First-principles data

| crystal | symmetry | case | theory | remark | result | lab value |
|---|---|---|---|---|---|---|
| HfS4Ti | P2/m | two-dimensional (2D) nanosheet, 1 layer | HSEsol | - | electron affinity 5.45 eV | - |
| AlAs6GaIn4 | Cm | neutral In vacancy (V_In) (site 2 of 2), 36-atom cell | DFT-r2SCAN | - | mean outward shift of the defect site's first shell of neighbours -0.231 Å; largest shift of a host atom 0.346 Å | - |
| Bi4SeTe5 | Pm | two-dimensional (2D) nanosheet, 2 layers | PBE0@PBE | doubtful | electron affinity 4.30 eV | - |
| AgCuS | Cmcm | (010) face, 13.7 Å film | DFT-PBE | - | ionization energy 4.77 eV | - |
| GeSi3 | R-3 | substitutional As impurity at the Ge site (As_Ge), 1 in 8 | DFT-PBE | - | lattice constant a 9.582 Å; lattice constant c 5.827 Å; mean distance from the doped site to its 4 nearest neighbours 2.499 Å; change in volume per atom 0.045 % | - |
| AlAsGaN | Pmm2 | substitutional C impurity at the N site (C_N), 25% C | DFT-PBE | - | density of states within about 0.4 eV of the Fermi level 0.179 states/eV per atom | - |
| h-BN-type MgO | - | (10-10) face, 15.2 Å film | DFT-PBE | - | electron affinity 2.18 eV | MgO (Fm-3m): electron affinity 1.2 eV |
| Ge2Si2VW | Amm2 | neutral Si antisite on the W site (Si_W), 36-atom cell | DFT-PBE | - | density of states within about 0.4 eV of the Fermi level 0.353 states/eV per atom | - |
| Mg2ZnO3 | - | (10-10) film, about 10 Å thick ({211} on the underlying cubic axes), with Cd for the outermost Mg | DFT-PBEsol | - | calculated band gap 0.00 eV | - |
| MoN2Ta | P3m1 | substitutional P impurity at the N site (P_N) (site 2 of 4), 1 in 16 | DFT-PBEsol | - | lattice constant a 2.906 Å; lattice constant c 11.53 Å; mean distance from the doped site to its 6 nearest neighbours 2.321 Å; change in volume per atom 2.993 % | - |
| CoPdGe2 | Pmn21 | - | PET-OMat-S (machine-learned potential) | without LO-TO splitting | highest zone-center phonon 270 cm⁻¹ | - |
| O2Ti | Pnma | (001) face, 9.0 Å film | DFT-PBE | - | electron affinity 3.99 eV | O2Ti (rutile, P42/mnm): electron affinity 4 eV (single crystal, vacuum-reduced n-type, derived using Au work function 4.9 eV, Au Schottky barrier height) |
| Al2GaLuO6 | R3 | neutral Al vacancy (V_Al) (site 2 of 2), 40-atom cell | DFT-r2SCAN | - | net spin moment of the cell 3 μB; largest spin moment on one atom 0.402 μB | - |
| Pt3Se4Te2 | P3m1 | - | DFT (LDA) | doubtful: it includes the strain energy of another functional's geometry | formation energy -0.40 eV per atom | - |
| IrO4Ta | Pmn2_1 | - | r2SCAN+D3(BJ) | - | density of states within about 0.4 eV of the Fermi level 0.298 states/eV per atom | - |
| As2BrClMg4 | P2/m | - | DFT-PBE | - | density 3.314 g/cm³; mean distance to the nearest neighbour 2.737 Å; mean distance from Br to its 6 nearest neighbours 3.062 Å; mean distance from Cl to its 6 nearest neighbours 3.051 Å | - |
| AuSn3 | P4/mmm | (110) surface, 4.2 Å film | DFT (LDA) | - | work function 4.94 eV | - |
| MoS8W3 | Cm | two-dimensional (2D) nanosheet, 1 layer | DFT (LDA) | - | ionization energy 6.00 eV | - |
| AlGa2InO6 | R3 | substitutional Sn impurity at the Ga site (Sn_Ga) (site 1 of 2), 1 in 8 | DFT-PBE | - | lattice constant a 5.198 Å; lattice constant c 13.76 Å; mean distance from the doped site to its 6 nearest neighbours 2.110 Å; change in volume per atom 2.987 % | - |
| LaYO3 | P3m1 | (11-20) surface, 3.8 Å film | DFT-PBE | - | electron affinity 1.56 eV | - |
| AlGaTi | I4_1md | neutral Ti antisite on the Al site (Ti_Al) (next to 2 Al, 6 Ga and 4 Ti), 24-atom cell | DFT-PBEsol | - | mean outward shift of the defect site's first shell of neighbours -0.002 Å; largest shift of a host atom 0.079 Å | - |
| tetragonal OSZr | - | neutral Zr vacancy (V_Zr), 24-atom cell, from the pure elements | revPBE | doubtful: it includes the strain energy of another functional's geometry | formation energy 9.86 eV | - |
| Al5As2GaP4 | Cm | - | DFT (LDA) | doubtful: it includes the strain energy of another functional's geometry | formation energy -0.30 eV per atom | - |
| HfTe2 | P6_3mc | - | DFT (LDA) | - | density of states within about 0.2 eV of the Fermi level 0.318 states/eV per atom | - |
| rock-salt TaC | Fm-3m | (001) surface, 17.9 Å film | DFT-PBE | - | density of states within about 0.2 eV of the Fermi level 0.331 states/eV per atom | - |
| CNNb2 | P3m1 | (11-20) face, 4.9 Å film | DFT-PBE | - | work function 3.95 eV | - |
| Ga4PSb3 | P-43m | neutral Sb vacancy (V_Sb), 32-atom cell, from the pure elements | PET-OMAD-S (machine-learned potential) | - | formation energy 2.42 eV | - |
| GeSi5Sn2 | P3m1 | substitutional In impurity at the Ge site (In_Ge), 1 in 4 | DFT-PBE | doubtful | density of states within about 0.4 eV of the Fermi level 0.112 states/eV per atom | - |
| Hg4SeTe3 | P-43m | - | DFT-PBE | - | volume 35.4 Å³ per atom | - |
| LaSbTe | P4/nmm | (100) surface, 4.4 Å film | DFT-PBEsol | - | electron affinity 4.68 eV | - |
| rock-salt FK | - | (110) face, 9.4 Å film | DFT (LDA) | - | ionization energy 5.90 eV | FK (Fm-3m): ionisation energy 10.44 eV (photoelectric threshold) |
| Ge3O8Sn | P2/m | - | DFT-PBE | - | density 6.166 g/cm³; mean distance to the nearest neighbour 1.936 Å; lattice constant a 4.559 Å; lattice constant b 2.996 Å; lattice constant c 9.160 Å; β of the conventional cell 90.35 ° | - |